DFT results

At the DFT-HSE06 level, rhombohedral CaZnGa2 in R-3m shows a density of states N(E) averaged over approximately EF ± 0.2 eV of 0.297 states/eV per atom, an average band velocity magnitude at EF of 8.659 10⁵ m/s, a Voigt–Reuss–Hill shear modulus of 31.67 GPa, an E_VRH of 77.84 GPa, an elastic modulus C11 of 109.5 GPa and an elastic modulus C12 of 28.05 GPa. As measured, AgAlSe2 (chalcopyrite, I-42d) has a band gap of 2.55 eV. At the evGW0@PBEsol level, tetragonal AgAlSe2 in P4_2/m shows a theoretical direct gap Eg,dir of 4.349 eV. According to DFT-r2SCAN, tetragonal Sr4Ir4TlCdSi2 in I4mm has a ΔEf of -0.51 eV/atom. According to DFT-HSE06, tetragonal ZrNbGe2Sb2 in P4mm (-3% biaxial strain in the (001) plane, other dimensions held) has a lowest ω_opt(Γ) (< 0 if imaginary) of 116.7 cm⁻¹. According to DFT-PBEsol, rhombohedral ordered Si0.5Sn0.5 in R-3m has an atomic volume of 26.7 Å^3/atom. At the MS2 level, C11b Cr2Al in I4/mmm (-1.6% biaxial strain in the (110) plane) shows a density of states N(E) averaged over approximately EF ± 0.2 eV of 0.711 states/eV per atom, an average band velocity magnitude at EF of 3.263 10⁵ m/s, a total energy per atom referenced to zero strain of 8.436 meV per atom and a ⟨σ∥⟩ (tension positive) of -6.932 GPa. According to PBEsol0, PbFe2I6 in C2/m has a theoretical bandgap of 3.48 eV. At the GLLB-SC level, Ba4AsSe2Br in P2/m (on the lattice of Ba4AsSe2Cl) shows a theoretical direct gap Eg,dir of 1.820 eV. According to DFT-r2SCAN, tetragonal CoAl4 in I4/mmm has a density of states N(E) averaged over approximately EF ± 0.2 eV of 0.386 states/eV per atom, a direction-averaged Drude plasma frequency of 6.541 eV, a basal-plane Drude plasma energy ħω_p of 6.871 eV, a c-axis Drude plasma frequency of 5.825 eV, a ρ0λ averaged over transport directions of 9.770 10⁻¹⁶ Ω m² and a product of resistivity and electron mean free path in the ab plane of 9.080 10⁻¹⁶ Ω m². At the r2SCAN+rVV10 level, tetragonal Cu2CrS4 in I-42m shows a direction-averaged hole mass mh (harmonic mean) of 0.730 m_e. According to DFT (LDA), rock salt InAs has a density of states N(E) averaged over approximately EF ± 0.2 eV of 0.579 states/eV per atom and an average band velocity magnitude at EF of 8.597 10⁵ m/s. According to DFT-r2SCAN, orthorhombic BaHgSe2 in Amm2 has a ΔEf of -1.36 eV/atom.